Calculated properties

With DFT-PBEsol, we obtain for Ge substituting for Al (next to 6 Al and 8 Ru) in Ru3AuAl4 in Pmmm (1 in 16) an energy of substitution of 0.75 eV. Calculations on As(Se) (site 6 of 7) in ordered Sn0.75Ge0.25S0.25Se1.75 in #156 (sublattice concentration 1/21) with r2SCAN+D3(BJ) yield an energy of substitution of 1.83 eV. Calculations on W substituting for Cu in GeCu2O4 in Fddd (1 in 8) with DFT-HSE06 (remark: doubtful: it includes the strain energy of another functional's geometry) yield an energy of substitution of 0.90 eV. With DFT-PBEsol, we obtain for C(S) (site 2 of 2) in ordered Hf0.5Zr1.5S3 in #12 (sublattice concentration 1/18) an energy of substitution of 2.92 eV. Calculations on Zn(Mg) (site 1 of 2) in Ca1 Mg6 Y1 in #123 (sublattice concentration 1/24) with DFT-r2SCAN yield an energy of substitution of -0.02 eV. Calculations on O substituting for As (site 2 of 3) in In6PAs5 in R3 (1 in 20) with DFT (LDA) (remark: doubtful: it includes the strain energy of another functional's geometry) yield an energy of substitution of -1.28 eV. Calculations on Sn(P) in In2 P2 Sr1 in #166 (sublattice concentration 1/14) with MACE-MPA-0 (machine-learned potential) yield an energy of substitution of 1.31 eV. With DFT-PBEsol, we obtain for Li substituting for Cu (site 3 of 3) in Y2Cu4SnGe3 in C222 (1 in 12) an energy of substitution of -0.04 eV. With r2SCAN+rVV10, we obtain for Mg(Ca) in Ca1 S2 Y1 in #166 (sublattice concentration 1/7) (remark: doubtful: it includes the strain energy of another functional's geometry) an energy of substitution of 2.11 eV. Calculations on Mo(Ti) (site 1 of 2) in C2 Se1 Sn1 Ti4 in #187 (sublattice concentration 1/16) with DFT-r2SCAN yield an energy of substitution of 1.94 eV. With rev-vdW-DF2, we obtain for Co(Pt) in Pt2 Si1 in #139 (sublattice concentration 1/16) (remark: doubtful: it includes the strain energy of another functional's geometry) an energy of substitution of 0.58 eV. With DFT-HSE06, we obtain for Bi(Si) in Cu2 Ge1 La1 Si1 in #107 (sublattice concentration 1/5) an energy of substitution of 0.50 eV. With DFT-r2SCAN, we obtain for Nb(W) (next to 9 Al and 3 Cu) in Ag1 Al8 Cu1 W2 in #149 (sublattice concentration 1/6) an energy of substitution of -0.54 eV. Calculations on F(N) (site 2 of 2) in C1 N2 Nb6 in #149 (sublattice concentration 1/6) with OFR2 (remark: doubtful: it includes the strain energy of another functional's geometry) yield an energy of substitution of 2.05 eV. With DFT-PBEsol, we obtain for Li(Hg) in Ga2 Hg1 Se3 Te1 in #1 (sublattice concentration 1/5) an energy of substitution of -0.73 eV. With PET-OMat-S (machine-learned potential), we obtain for Li(Sn) (next to 3 S and 3 Te) in ordered Pb2SnS1.5Te1.5 in #156 (sublattice concentration 1/6) an energy of substitution of -1.09 eV.